We ran r2SCAN on an O atom (bonded to 1 In and 3 Zn; 2.92 Å from the defect) at an O vacancy (charge +2; the missing O was bonded to 1 In, 1 Ga and 1 Zn; nearest metals Zn at 2.4 Å, In at 2.5 Å, Ga at 2.7 Å, Zn at 3.0 Å and In at 3.2 Å) in amorphous InGaZnO4 of low density (5.53 g/cm³) (remark: not checked against measurements; a learned potential made the glass; without the cell's charged background, about 0.2 eV higher per unit of positive charge; with the core hole its sign may differ) and found that its initial-state O 1s core-level shift (CLS) from the mean O binding energy in the defect-free film is 0.32 eV and its ΔEB(O 1s, initial state) with respect to the same site in the defect-free cell is 0.36 eV.